Calculated properties

## c-In2O3, gold dopant on an indium site, on the 8a site with 6 O neighbours at a mean 2.18 Å
r²SCAN results
remark: this charge state isn't settled
dNN(Au–O) at q = +2: 2.03 Å
displacement of Au from the lattice site in charge state +2: 0.01 Å
dNN(Au–O) at q = +1: 2.05 Å
displacement of Au from the lattice site in charge state +1: 0.00 Å
dNN(Au–O) at q = 0: 2.05 Å
displacement of Au from the lattice site in charge state 0: 0.00 Å

## amorphous Si3N4 with 4.3 NH2 and 4.3 NH per nm², reaction Ru(tmm)(CO)3 → Ru(tmm)(CO)2* + CO (Ru(tmm)(CO)3 = tricarbonyl(trimethylenemethane)ruthenium) at a full inhibitor layer of acetylacetone (enol) (bound by Hacac + NH2* → C5H7O2* + NH3; 3.4 per nm²), 1.16 nm² cell, gas at 10 Pa
transition-state theory on ωB97M-V//r²SCAN+rVV10 results
remark: not checked against measurements; from a constrained structure, not a true saddle; its edge-sharing tetrahedra may be unusually reactive; one patch of a glass that a learned potential made; the final products' energy is unknown; the slab has a lower form; with estimated vibrations
log10 of the net rate per site in s⁻¹ at 150 °C, ignoring competing reactions: -69.9
log10 of the net rate per site in s⁻¹ at 250 °C, ignoring competing reactions: -56.6
log10 of the net rate per site in s⁻¹ at 350 °C, ignoring competing reactions: -47.5

## a-In–Ga–Zn–O with cation ratio In:Ga:Zn = 3:1:2, In atom (with a share of the trapped electrons; neighbours O at 2.08, 2.12, 2.19, 2.20 and 2.34 Å; nearest metal Ga at 3.07 Å; 2.19 Å from the defect) at an O vacancy holding one H (charge -1; as H on metal; the missing O was bonded to 3 In; nearest metals In at 1.5 Å, In at 2.2 Å, Ga at 2.5 Å, In at 2.7 Å and In at 3.5 Å)
LAK on r²SCAN geometries results
remark: such values missed their lab check, which had only other elements; a learned potential made the glass; it may ionize in a larger cell; metals trap two of the electrons, and in HSE06 such forms are almost never as stable as charge +1; includes a lasting rearrangement of the glass
¹¹⁵In quadrupolar coupling constant C_Q: -275 MHz
quadrupole asymmetry parameter η: 0.40

## amorphous Ga-Zn mixed oxide with a molar Ga-to-Zn ratio of 2:1, Ga atom (bonded to 4 O; 3.78 Å from the defect) at an O vacancy holding one H (charge -1; as H on metal; the missing O was bonded to 3 Ga; nearest metals Ga at 1.9 Å, Ga at 1.9 Å, Ga at 2.3 Å, Zn at 3.2 Å and Ga at 3.3 Å)
LAK on r²SCAN geometries results
remark: such values missed their lab check; a learned potential made the glass; metals trap two of the electrons, and in HSE06 such forms are almost never as stable as charge +1
NQCC C_Q for Ga-71: -14.6 MHz

## rock-salt SnP (Fm-3m)
RPBE results
remark: not checked against measurements
ρ₀λ product (constant mean free path approximation): 9.36 ×10⁻¹⁶ Ω m²

## amorphous InGaZnO4 of low density (5.24 g/cm³), Ga atom (bonded to 4 O; 2.70 Å from the defect) at an O vacancy holding one H (charge -1; as H on metal; the missing O was bonded to 2 In and 1 Ga; nearest metals In at 1.6 Å, In at 2.0 Å, In at 2.9 Å, In at 3.5 Å and Ga at 3.5 Å)
HSE06 on r²SCAN geometries results
remark: such values missed their lab check; a learned potential made the glass; metals trap two of the electrons, and in HSE06 such forms are almost never as stable as charge +1
NQCC C_Q for Ga-71: 9.3 MHz

## amorphous In-Zn mixed oxide with a molar In-to-Zn ratio of 1:1, In atom (bonded to 5 O; 2.09 Å from the defect) at an O vacancy (charge +2; the missing O was bonded to 2 In and 1 Zn; nearest metals In at 2.1 Å, Zn at 2.2 Å, In at 2.3 Å, Zn at 2.9 Å and In at 2.9 Å)
r²SCAN results
remark: not checked against measurements; a learned potential made the glass; without the cell's charged background, about 0.2 eV higher per unit of positive charge; with the core hole its sign may differ
initial-state contribution to the In 1s binding energy shift from the average over In atoms in the defect-free film: 0.86 eV
initial-state In 1s core-level binding energy shift relative to the same atom in the defect-free structure: 0.56 eV

## a-In-Ga-Zn-O (In:Ga:Zn = 5:1:3) containing an F_i defect, at a site where it rests at charge -1 as a fluoride ion, with F bonded to Ga at 1.99 Å, In at 2.21 Å, Fermi level at the conduction band minimum, against ½F2
HSE06 (relaxed in HSE06) results
remark: a learned potential made the glass; not checked against measurements; one site in one model
charged-state formation energy (q = -1): -2.82 eV

## amorphous Al2O3 with 7.2 OH per 100 Å² of surface, MoCl5 adsorbed on a full inhibitor layer of iodoethane (bound by EtI + H* → C2H5* + HI; 4.5 per nm²), less one molecule per cell,, 1.11 nm² cell
rev-vdW-DF2//r²SCAN+rVV10 results
remark: not checked against measurements; a better pose may have been missed; one patch of a glass that a learned potential made; the slab has a lower form
energy change on adsorption of the intact molecule (negative if bound): -0.62 eV

## splitting of the silicon model compound SiH2(OH)-SiH(SiH3)2 at the Si-Si bond by the OH⁻ anion in water, 3 further explicit waters, etchant at 1 mol/L, direct path with no adduct
LC-ωPBE-D3(BJ)/SMD//B3LYP-D4 results
remark: this method missed its lab check
G_rel of the reactant complex (RC) at 25 °C, with the infinitely separated reactants set to zero: -12.2 kJ/mol
first-step activation free energy measured from the separated reactants (Si–O formation with Si–Si scission and H transfer, 25 °C): 62.7 kJ/mol
ΔG of the intermediate vs. separated reactants (bond broken, new group bound to the center, 25 °C): -7.7 kJ/mol
TS2 free energy referenced to the free reactants (H-transfer step, T = 25 °C): -1.5 kJ/mol
G_rel of the product complex (25 °C, reference: infinitely separated reactants): -81.9 kJ/mol

## amorphous SiO2 with 4.1 OH per 100 Å² of surface, MoF6 adsorbed on a full inhibitor layer of trimethoxy(propyl)silane (bound by Si(nPr)(OMe)3 + H* → SiC5H13O2* + CH4O; 2.8 per nm²), less one molecule per cell,, 1.45 nm² cell
transition-state theory on r²SCAN+rVV10 results
remark: not checked against measurements; one patch of a glass that a learned potential made; the slab has a lower form; with estimated vibrations
kB T² d ln k_des/dT for molecular desorption at 400 °C: 0.43 eV
log10(A_des / s⁻¹) for molecular desorption at 400 °C: 15.3
log10 of the rate constant for non-dissociative desorption in s⁻¹ at 250 °C: 11.2
log10 of the rate constant for non-dissociative desorption in s⁻¹ at 400 °C: 12.1
log10 of the rate constant for non-dissociative desorption in s⁻¹ at 550 °C: 12.7

## ScF3 (bulk) (Pm-3m), etch reaction ScF3(s) + HI(g) → ScF2I(g) + HF(g)
ωB97M-V//r²SCAN+rVV10 results
remark: only r2SCAN+rVV10 has a lab check's verdict
overall reaction energy per atom removed: 3.96 eV